Calculated properties

According to RPBE//r2SCAN+rVV10, the etch step *Ga + *OH + HCl(g) → *Ga-Cl + H2O(g) (HCl turning OH into H2O, with its Cl going to Ga) on a-InGaZnO4 with 6.9 OH/nm² (lateral cell area of 1.16 nm²) (remark: not checked against measurements; no saddle was found; one patch of a glass that a learned potential made; the barrier from the intact adsorbed state is unknown; the surface is metastable, as it has a lower form) has an overall barrier including desorption (largest rise from any state to a later one) of 0.01 eV. At the RPBE//r2SCAN+rVV10 level, the etch step *MoOCl + *Cl → MoOCl2(g) (the Mo is an adatom, and takes Cl from the terrace) on Mo(110) with 5.4×10¹⁴ cm⁻² Cl adsorbed on the terrace (lateral cell area of 1.12 nm²) (remark: not checked against measurements; the open-shell product is less sure) shows an overall barrier including desorption (largest rise from any state to a later one) of 2.63 eV. According to ωB97M-V//r2SCAN+rVV10, the reaction OH* + CF3COOH → O2CCF3* + H2O (surface group's replacement) on hydroxylated wurtzite ZnO(0001), with 5.6 bridging OH per nm² (1.08 nm² cell) (remark: not checked against measurements; no saddle was found; the polar slab has an unscreened field; the product isn't quite the equation's) has an overall energy barrier including desorption (largest rise from any state to a later one) of 0.94 eV. At the rev-vdW-DF2//r2SCAN+rVV10 level, the reaction H* + H* → H2(g) (recombinative desorption; both atoms leave one Si atom) with both atoms from the first of two neighbouring top atoms that aren't dimerised (SiH-H and SiH-H) on H-terminated Si(001)-(2×1) under +3.0% biaxial strain (2.51 nm² slab cell) (remark: r2SCAN+rVV10 missed its lab check on barriers; includes a rearrangement after desorption; the saddle may be that of another motion) shows an overall energy barrier including desorption (largest rise from any state to a later one) of 1.87 eV. At the HSE06-D3(BJ)//r2SCAN+rVV10 level, the reaction O-H* + Hf(NEtMe)4 → O-Hf(NEtMe)3* + HNEtMe (first ligand exchange) on hydroxylated monoclinic HfO2(-111) with 2.3 terminal and 2.3 bridging OH/nm² (1.31 nm² slab cell) (remark: r2SCAN+rVV10 missed its lab check on barriers; a lower path may exist; includes a rearrangement after desorption) shows an overall energy barrier including desorption (largest rise from any state to a later one) of 0.19 eV. According to r2SCAN+rVV10, the etch step *CuI + *I → CuI2(g) (the Cu is an adatom, and takes I from the terrace) on Cu(100) with 1.0 I per nm² on its terrace (1.01 nm² cell) (remark: not checked against measurements; a higher saddle may lie on the way; the open-shell product is less sure) has an overall barrier including desorption (largest rise from any state to a later one) of 4.50 eV. According to HSE06-D3(BJ)//r2SCAN+rVV10, the ligand transfer F* + NbCl5 → Cl* + NbFCl4, which hands Cl to a top Al atom (originally bonded to 3 O and 3 F) on fluorinated α-phase Al2O3(0001) with 15.3 F per square nanometre (lateral cell area of 1.37 nm²) (remark: r2SCAN+rVV10 missed its lab check on barriers; a surface atom is also pulled from its site; the product has a lower form; the products lie above the transition state; the saddle covers only part of the step) has an overall barrier including desorption (largest rise from any state to a later one) of 3.11 eV. According to RPBE on rescaled rev-vdW-DF2 geometries, O diffusion toward the bulk at the Ir(111) surface (θ_O = 1.7 atoms/nm², lowest surface minimum → lowest subsurface minimum ≤ 2.15 Å deep) has an overall energy barrier without zero-point correction of 3.00 eV. At the RPBE//r2SCAN+rVV10 level, the reaction O-H* + SiMe3(NC4H8) → O-SiMe3* + pyrrolidine (first ligand exchange) on α-cristobalite SiO2(101) with 4.9 single silanols per nm² (1.63 nm² cell) (remark: r2SCAN+rVV10 missed its lab check on barriers; a higher saddle may lie on the way; a lower path may exist; includes a rearrangement after desorption) shows an overall energy barrier including desorption (largest rise from any state to a later one) of 0.73 eV. According to BEEF-vdW on rescaled rev-vdW-DF2 geometries, C out-diffusion at the W(110) surface (1.8 C atoms/nm², from the lowest-energy site at a depth of 2.15–4.3 Å to the lowest-energy site within 2.15 Å below the surface) has an overall energy barrier without zero-point correction of 1.72 eV. At the RPBE on rescaled rev-vdW-DF2 geometries level, F out-diffusion at Si-terminated CoSi2(111) (F coverage 4.0 nm⁻² (2 per cell), least strongly bound atom, lowest-energy site at depth 2.58–5.16 Å → lowest-energy subsurface site at depth ≤ 2.58 Å, others stay on the surface) (remark: not checked against measurements; the thin clean slab is slightly more stable with its upper planes slid; a whole plane shifted sideways, so it may depend on the slab's size; the saddle leads to a state with a displaced host atom) shows an overall energy barrier without zero-point correction of 0.27 eV. According to rev-vdW-DF2, H out-diffusion at Si-terminated PtSi(011) (axes b < a < c, 1.3 H atoms/nm², from its most stable site up to 2.37 Å deep to that on the surface) (remark: not checked against measurements; a host atom moved far off its site) has an overall energy barrier without zero-point correction of 0.44 eV, a change in the energy barrier on including zero-point energy of -0.06 eV and a pre-exponential factor k0 of the rate coefficient at 300 °C of 1.3e+13 s⁻¹. According to BEEF-vdW on rescaled rev-vdW-DF2 geometries, inward diffusion of B at the ferromagnetic Co(0001) surface (θ_B = 2.1 atoms/nm², lowest surface minimum → lowest subsurface minimum ≤ 2.15 Å deep) (remark: not checked against measurements) has an overall energy barrier without zero-point correction of 1.35 eV. At the r2SCAN+rVV10 level, the reaction C2H5* → H* + C2H4(g) (β-hydride elimination; the group's β H atom goes to a surface Ge atom that is two bonds from its site) at the two atoms of one dimer (Ge-C2H5 and Ge-H) on Ge-terminated Si(001)-(2×1), clean apart from the reaction site, with Ge as the top atomic layer (2.36 nm² slab cell) (remark: not checked against measurements; a spin crossing wasn't calculated; a state with two lone dangling bonds may have a lower, spin-polarized form; its electronic state is in doubt) shows an overall energy barrier including desorption (largest rise from any state to a later one) of 1.94 eV. According to rev-vdW-DF2, outward diffusion of N at the Al-terminated θ-CuAl2(001) surface (the most weakly bound atom of an adsorbed layer of 5.5 N atoms/nm² (4 per cell), with the others left on the surface, from its most stable site 2.15 to 4.3 Å deep to that up to 2.15 Å deep) (remark: not checked against measurements) has an overall energy barrier without zero-point correction of 1.05 eV, a change in the energy barrier on including zero-point energy of -0.02 eV and a pre-exponential factor k0 of the rate coefficient at 300 °C of 8e+12 s⁻¹. At the RPBE on rescaled rev-vdW-DF2 geometries level, inward diffusion of H at the Ni/Si-terminated NiSi(010) surface (axes b < a < c, 1.7 H atoms/nm², from its most stable site on the surface to that up to 2.15 Å deep) (remark: not checked against measurements) shows an overall energy barrier without zero-point correction of 1.35 eV. According to BEEF-vdW on rescaled rev-vdW-DF2 geometries, inward diffusion of O at the Al-terminated γ-TiAl(110) surface (indices of the four-atom cell, 1.5 O atoms/nm², from its most stable site up to 2.15 Å deep to that 2.15 to 5 Å deep) (remark: not checked against measurements) has an overall energy barrier without zero-point correction of 1.35 eV. According to HSE06-D3(BJ)//r2SCAN+rVV10, the etch step *OH + *OH → *O + H2O(g) (H2O forming from OH and a neighbouring OH; once the site has reacted with 2 HBr) on clean (-111)-oriented slab of monoclinic ZrO2 (lateral cell area of 1.33 nm²) (remark: not checked against measurements; a better way to the gas may need less; a higher saddle may lie on the way; the initial surface may have a lower form; the saddle covers only a later part of the step) has an overall barrier including desorption (largest rise from any state to a later one) of 2.64 eV. At the r2SCAN+rVV10 on rescaled rev-vdW-DF2 geometries level, diffusion of C toward the bulk at the Al/Rh-terminated RhAl(110) surface (θ_C = 1.3 atoms/nm², lowest surface minimum → lowest subsurface minimum ≤ 2.15 Å deep) (remark: not checked against measurements; a lower route may have been missed) shows an overall energy barrier without zero-point correction of 1.28 eV. At the r2SCAN+rVV10 on rescaled rev-vdW-DF2 geometries level, inward hopping of Cl at the Al termination of RuAl(100) (θ_Cl = 1.4 atoms/nm², lowest surface minimum → lowest subsurface minimum ≤ 2.15 Å deep) (remark: not checked against measurements; a lower route may have been missed; the saddle leads to a state with a displaced host atom) shows an overall energy barrier without zero-point correction of 8.41 eV. According to BEEF-vdW on rescaled rev-vdW-DF2 geometries, O out-diffusion at the Ru(0001) surface (O coverage 5.2 nm⁻² (3 per cell), least strongly bound atom, lowest-energy site at depth 2.15–4.3 Å → lowest-energy subsurface site at depth ≤ 2.15 Å, others stay on the surface) (remark: not checked against measurements) has an overall energy barrier without zero-point correction of 1.38 eV. At the rev-vdW-DF2 level, outward O diffusion at IrAl(110) (Al/Ir termination) (O coverage 2.0 nm⁻², lowest-energy subsurface site (depth ≤ 2.15 Å) → lowest-energy adsorption site) (remark: not checked against measurements) shows an overall energy barrier without zero-point correction of 0.15 eV, a change in the energy barrier on including zero-point energy of -0.05 eV and a pre-exponential factor k0 of the rate coefficient at 300 °C of 1.5e+13 s⁻¹. According to r2SCAN+rVV10 on rescaled rev-vdW-DF2 geometries, S out-diffusion at the Al(111) surface (S coverage 2.0 nm⁻², lowest-energy subsurface site (depth ≤ 2.15 Å) → lowest-energy adsorption site) (remark: not checked against measurements; a host atom moved far off its site) has an overall energy barrier without zero-point correction of 0.10 eV. At the ωB97M-V//r2SCAN+rVV10 level, the reaction Mg(C5H5)2(g) + H* → MgC5H5* + C5H6(g) (exchange with a surface group; the molecule's C atom bonds to the surface group's H atom, and the rest of the molecule stays on the surface) at a surface N atom on H-covered Al0.25Ga0.75N(000-1) (H on three top atoms in four, 1.04 nm² cell) (remark: not checked against measurements; crowded by its periodic images; includes a rearrangement after desorption; one random arrangement of the alloy) shows an overall energy barrier including desorption (largest rise from any state to a later one) of 1.58 eV. At the rev-vdW-DF2//r2SCAN+rVV10 level, the ligand transfer F* + SiCl4 → Cl* + SiFCl3, which hands Cl to a top Al atom (originally bonded to 6 F; already with 1 Cl in place of as many F) on (01-12) surface of α-AlF3 at its hexacoordinate site (lateral cell area of 1.92 nm²) (remark: r2SCAN+rVV10 missed its lab check on barriers; the product has a lower form) shows an overall barrier including desorption (largest rise from any state to a later one) of 1.97 eV. According to rev-vdW-DF2//r2SCAN+rVV10, the etch step *NbO + *F → NbOF(g) (the Nb is an adatom, and takes F from the terrace) on Nb(110) with 3.3×10¹⁴ cm⁻² F adsorbed on the terrace (lateral cell area of 1.23 nm²) (remark: not checked against measurements; its electronic state is in doubt; the open-shell product is less sure) has an overall barrier including desorption (largest rise from any state to a later one) of 4.89 eV. According to r2SCAN+rVV10 on rescaled rev-vdW-DF2 geometries, outward hopping of atomic boron at Si-terminated tetragonal MoSi2(112) (1.2 B atoms/nm², from the lowest-energy site at a depth of 2.15–4.3 Å to the lowest-energy site within 2.15 Å below the surface) (remark: not checked against measurements; a lower route may have been missed) has an overall energy barrier without zero-point correction of 1.38 eV. At the HSE06-D3(BJ)//r2SCAN+rVV10 level, the reaction N-TaCl4* + NH3 → N-TaCl3(NH2)* + HCl (co-reactant's ligand exchange; following N-H* + TaCl5 → N-TaCl4* + HCl; the grafted Ta is bonded to one N of the surface; one surface proton has also moved) on β-Si3N4(0001) with 6.0 NH2 and 6.0 NH per nm² (1.50 nm² cell) (remark: r2SCAN+rVV10 missed its lab check on barriers; other bonds change too; the saddle may be that of another motion) shows an overall energy barrier including desorption (largest rise from any state to a later one) of 1.82 eV. According to BEEF-vdW on rescaled rev-vdW-DF2 geometries, O diffusion toward the bulk at the Rh(111) surface (1.8 O nm⁻², initial state: lowest-energy site ≤ 2.15 Å deep, final state: lowest-energy site 2.15–4.3 Å deep) has an overall energy barrier without zero-point correction of 2.09 eV.